Computed values

| formula | space group | method | remark | speed of sound (shear waves, polycrystal) [km s⁻¹] | ΘD (elastic) [K] |
|---|---|---|---|---|---|
| Pt8AgAu | P2/m | PET-OMat-S (machine-learned potential) | - | 1.523 | 203.9 |
| AlBPSb | P3m1 | DFT-PBEsol | - | 3.781 | 465.4 |
| CaMg3Te4 | Pm-3m | DFT-PBEsol | - | 2.494 | 273.4 |
| Fe2RuGa3 | P4/mmm | DFT-r2SCAN | doubtful: it relaxed to a cell whose proportions differ from the given one's by over 8% | 1.962 | 280.9 |
| ordered CsNa0.5Li0.5Te0.25Se0.75 | Fmm2 | PET-OMat-S (machine-learned potential) | - | 1.400 | 143.3 |
| Sc3Ir3Co3Al2In | Imm2 | PET-OMat-S (machine-learned potential) | - | 2.780 | 375.1 |
| CsK2Tl3I6 | Cm | MACE-MPA-0 (machine-learned potential) | - | 1.050 | 95.63 |
| Sr3PbSe4 | Pmmm | DFT-PBEsol | - | 2.245 | 240.3 |
| La2RuGe | Amm2 | DFT-HSE06 | - | 1.767 | 200.9 |
| ordered CdSiP1.5As0.5 | C2 | DFT-HSE06 | - | 3.119 | 369.7 |
| Cr5S4 | I4/m | DFT-PBEsol | not the ground state | 3.991 | 564.3 |
| ordered In0.25Al0.75P0.25Sb0.75 | R3m | DFT-PBEsol | - | 2.571 | 281.1 |
| Y4Rh4Pb3Si | I4mm | PET-OMat-S (machine-learned potential) | - | 2.094 | 246.2 |
| Co3NiMn4 | Im-3m | PET-OMat-S (machine-learned potential) | - | 3.282 | 477.3 |
| Na2HgSnSeS3 | P1 | SevenNet-0 (machine-learned potential) | - | 1.285 | 140.8 |
| ordered Mg0.4Cd0.4Zn0.2Se | Imm2 | DFT-HSE06 | - | 2.020 | 225.9 |
| MgAg2SiSe2S2 | Pc | DFT-PBEsol | - | 1.862 | 221.1 |
| Ca3SnPb2Se6 | C2/m | PET-MAD-S 1.6 (machine-learned potential) | - | 2.290 | 250.6 |
| ordered Cd0.75Hg0.25S0.25Se0.5Te0.25 | Cm | PET-OMat-S (machine-learned potential) | - | 1.567 | 167.7 |
| RbKNa4H6 | C2/m | DFT-PBEsol | - | 2.678 | 339.4 |
| SrGeAs2O8 | C2/m | DFT-HSE06 | - | 3.292 | 457.4 |
| ordered K0.5Rb0.5MgAgTe2 | C222 | SevenNet-l3i5+D3(BJ) (machine-learned potential) | - | 1.332 | 143.0 |
| Ba2MgP2 | Cmc21 | DFT-PBEsol | - | 2.462 | 263.6 |
| VRuIrPt | Pmmm | DFT-r2SCAN | - | 3.556 | 488.2 |